DFT results

Q: What does HSE06 give for V_O with added N near the a-HfO2/a-InGaZn4O7 interface (0.2 Å into the amorphous HfO2 from interface 1) (remark: one site in one model; the defect moves or rebonds away from this site; a lower structure may be missing; the passivant doesn't stay bonded at the defect; a nearby site is lower; a lower state of another sort isn't counted; includes a wider rearrangement of the stack; not checked against measurements)?
A: The binding energy with respect to atomic N (positive = exothermic binding) at E_F = E_V of amorphous InGaZn4O7 is 7.74 eV and the binding energy of N relative to a free N atom (positive if bound), Fermi level at midgap of amorphous InGaZn4O7 is 4.03 eV.

Q: What does HSE06 give for an O vacancy with added N near the interface of amorphous Al2O3 on β-Ga2O3(-201) (1.1 Å into the β-Ga2O3 from interface 1) (remark: one site in one model; not checked against measurements)?
A: The energy gain on capture of a free N atom (positive if bound) without change of the charge state +1 is 4.19 eV, the energy gain on capture of a free N atom (positive if bound) without change of the charge state 0 is 4.58 eV, the binding energy (positive if bound) relative to a free N atom (Fermi level at the VBM of β-Ga2O3) is 1.42 eV, the binding energy (positive if bound) relative to a free N atom (Fermi level at mid-gap of β-Ga2O3) is 4.02 eV and the binding energy (positive if bound) relative to a free N atom (Fermi level at the CBM of β-Ga2O3) is 5.82 eV.

Q: What does HISS give for an O vacancy with added N near the interface of SiO2 on Si(001) (model 3) (5.6 Å into the amorphous SiO2 from interface 1) (remark: one site in one model; includes a wider rearrangement of the stack; not checked against measurements)?
A: The binding energy referenced to a single N atom in vacuum (p-type limit with E_F at the Si VBM, positive for exothermic binding) is 5.74 eV.

Q: What does HISS give for V_O with added N near the a-Al2O3/a-InGa3Zn2O8 interface (0.7 Å into the amorphous Al2O3 from interface 1) (remark: one site in one model; a lower state of another sort isn't counted; a lower structure may be missing; includes a wider rearrangement of the stack; an unsure charge correction; not checked against measurements)?
A: The binding energy of N relative to a free N atom (positive if bound), Fermi level at midgap of amorphous InGa3Zn2O8 is 1.63 eV.

Q: What does HSE06 give for V_O with added N near the a-HfO2/a-SiO2 interface (0.8 Å into the amorphous SiO2 from interface 1) (remark: one site in one model; a nearby site is lower; a lower state of another sort isn't counted; not checked against measurements)?
A: The binding energy with respect to atomic N (positive = exothermic binding) at E_F = E_V of amorphous HfO2 is 1.76 eV.

Q: What does HSE06 give for an As vacancy with added N near the interface of Al2O3 on Ga-terminated GaAs(001) (1.7 Å into the GaAs from interface 1, the upper cation-terminated (001) face of GaAs against Al2O3) (remark: one site in one model; the defect moves or rebonds away from this site; includes a wider rearrangement of the stack; a lower state of another sort isn't counted; not checked against measurements)?
A: The binding energy with respect to free atomic nitrogen (positive if favorable) for a Fermi level at the GaAs valence band edge is 4.93 eV and the energy cost of removing the bound N as a free atom with E_F at mid-gap of GaAs is 5.55 eV.

Q: What does HISS give for V_O with added N near the a-HfO2/a-InGa3Zn2O8 interface (2.0 Å into the amorphous HfO2 from interface 1) (remark: one site in one model; includes a wider rearrangement of the stack; a lower state of another sort isn't counted; a lower structure may be missing; not checked against measurements)?
A: The energy gain on capture of a free N atom (positive if bound) without change of the charge state +2 is 1.02 eV and the nitrogen binding energy (positive when bound, relative to the free atom) for E_F at the bottom of the conduction band of amorphous InGa3Zn2O8 is 3.22 eV.

Q: What does HISS give for an O vacancy with added N near the interface of amorphous Hf0.5Zr0.5O2 on amorphous SiO2 (1.2 Å into the amorphous Hf0.5Zr0.5O2 from interface 1) (remark: one site in one model; a nearby site is lower; a lower state of another sort isn't counted; a lower structure may be missing; the passivant doesn't stay bonded at the defect; includes a wider rearrangement of the stack; an unsure charge correction; not checked against measurements)?
A: The binding energy with respect to atomic N (positive = exothermic binding) at E_F = E_V of amorphous Hf0.5Zr0.5O2 is 10.44 eV.